Computed values

1. ring ligand loss from adsorbed Ni(cyclo[CCHCHCHCH]) to give Ni* and cyclo[CCHCHCHCH]* on the Al termination of NiAl(100): rev-vdW-DF2 (remark: the saddle has no imaginary mode on a rigid slab) breaking Ni-C bond distance at the TS 2.77 Å, transition-state net Bader charge of the adsorbate -2.90 e, change in forward activation energy on including zero-point energy 0.01 eV
2. tetragonal MoSi₂ (moly disilicide) (space group I4/mmm), vacancy on the silicon sublattice: PBEsol + transition-state theory with r²SCAN vibrations (remark: the same calculation in r2SCAN missed its lab check on diffusion in compounds) log₁₀ of the defect's own diffusivity parallel to c (cm²/s, not multiplied by defect concentration) at 300 °C -11.9
3. tetragonal Ti₂N (dititanium nitride) (space group P4₂/mnm), vanadium impurity atoms dissolved, rich limits from the elemental reference phases or the onset of spontaneous vacancy formation, neglecting secondary compound phases: optB86b-vdW on r²SCAN geometries (remark: not checked against measurements) activation energy for interstitial diffusion at equilibrium under Ti-rich conditions, referenced to the most stable site 4.03 eV, activation energy for interstitial diffusion at equilibrium under N-rich conditions, referenced to the most stable site 6.21 eV
4. individual Sb atom on the (100) surface of Ta: transition-state theory on PBEsol with r²SCAN+rVV10's prefactor (remark: the same calculation in r2SCAN+rVV10 missed its lab check on barriers) jump rate per path along the easiest diffusion direction at 25 °C 5.8e-22 s⁻¹, jump rate per path along the easiest diffusion direction at 100 °C 3.7e-15 s⁻¹, jump rate per path along the easiest diffusion direction at 250 °C 2.2e-07 s⁻¹, jump rate per path along the easiest diffusion direction at 400 °C 0.0043 s⁻¹